Formula	Space group	System	Functional	Remark	Result	experiment
CTaV	P3m1, #156	neutral vanadium self-interstitial, calculated in a cell of 27 atoms	PBE	-	maximum host-atom displacement 1.873 Å	-
Re₂Ti	P6₃/mmc, #194	-	LDA	-	density of states N(E) averaged over approximately E_F ± 0.4 eV 1.124 states/eV per atom	-
β-cobalt metal	-	(111) surface, 4.0 Å thick film	RPBE	doubtful	density of states N(E) averaged over approximately E_F ± 0.2 eV 3.002 states/eV per atom	-
ordered Si₀.₅Ge₀.₅	P3m1, #156	(112̄0) surface, 7.9 Å layer with hydrogen surface passivation	HSE03	-	ionization potential 5.0 eV	-
Ge₅Si₂	P1̄, #2	neutral O interstitial (Oᵢ), supercell of 28 atoms, under germanium-rich conditions	PBEsol	-	defect formation enthalpy ΔH_f -2.1 eV	-
Mo₃Sb₇ (trimolybdenum heptaantimonide)	Im3̄m, #229	P incorporated on the Sb sublattice (P_{Sb}) (7-fold site), on 1 of 28 sublattice sites	PBEsol	-	substitution energy -0.1 eV	-
C₂CrTi	R3̄m, #166	-	PBE	doubtful	lattice parameter a 2.958 Å; c 14.56 Å; crystal density 5.593 g/cc; average nearest-neighbor distance 2.078 Å; min. internuclear distance 2.059 Å	-
NNbTa	P4/nmm, #129	(100) surface, 6.2 Å thick film	LDA	-	work function φ 3.9 eV	-
Mg₂O₃Zn	P3̄m1, #164	-	PBE	-	lattice parameter a 3.030 Å; c 7.396 Å	-
antifluorite dipotassium sulfide	-	(111) surface, 12.9 Å thick film	r2SCAN	-	average nearest-neighbor distance 3.202 Å; geometric slab thickness excluding atomic radii 10.66 Å; min. internuclear distance 3.198 Å	-
Pt2GeSi	Pmma	As substituting for Ge, 1 in 8	r2SCAN	-	density of states N(E) averaged over approximately E_F ± 0.4 eV 0.225 states/eV per atom	-
GePt₂SiTi₂	R3m, #160	(112̄0) surface, 10.4 Å thick film	PBEsol	-	electron affinity (EA) 4.2 eV	-
LiS₂Sc	P6̄m2, #187	(112̄0) surface, 4.3 Å thick film	PBE	-	ionization potential 5.5 eV	-
Ge₂HfO₁₆Si₄Sn	C2, #5	-	SevenNet-0 (machine-learned potential)	-	V/N 17 Å3/atom	-
Cd₃S₄Se₂Zn₃	P3m1, #156	-	PBE	-	V/N 24 Å3/atom	-
ordered CdSe₀.₂Te₀.₈	Cm, #8	Al incorporated on the Cd sublattice (Al_{Cd}) (site 3 of 5), on 1 of 15 sublattice sites	PBEsol	doubtful	net spin magnetization integrated over the cell 0.174 Bohr magnetons; largest local magnetic moment (spin contribution) 0.010 Bohr magnetons	-
WCrSi4	Cmmm	(100) surface, 8.9 Å film	PBE	doubtful: it includes the strain energy of another functional's geometry	γ_surf 2.1 J/m²	-
Mo₂W	Fmmm, #69	(100) surface, 7.8 Å thick film	WC	-	work function φ 3.7 eV	-
YAlO₃ (yttrium monoaluminate)	-	slab cut parallel to the (112̄0) plane, ~11 Å thick	HSE06@PBE	-	calculated band gap 5.6 eV	-
AgLi₂Sn₂	I4₁/amd, #141	(001) surface, 5.0 Å thick film	PBE	-	work function φ 3.3 eV	-
Al₅GaS₃Se₃	-	nanosheet	PBE	doubtful	effective mass of electrons 0.52 mₑ	-
HfSTe	C2/m, #12	nanosheet, number of layers: 1	PBE+D3(BJ)	-	average nearest-neighbor distance 2.654 Å; separation of the outermost nuclei along the surface normal 3.836 Å; lattice parameter a 3.695 Å; cell length b 6.497 Å	-
δ′-NbN	P63/mmc	(10-10) surface, 10.3 Å film	PBE	-	work function φ 3.7 eV	NbN (phase not stated): work function = 3.92 eV
Co₂Si₂Th	I4/mmm, #139	Al incorporated on the Si sublattice (Al_{Si}), on 1 of 10 sublattice sites	r2SCAN	-	density of states N(E) averaged over approximately E_F ± 0.4 eV 0.637 states/eV per atom; net spin magnetization integrated over the cell 5.482 Bohr magnetons; largest local magnetic moment (spin contribution) 0.666 Bohr magnetons	-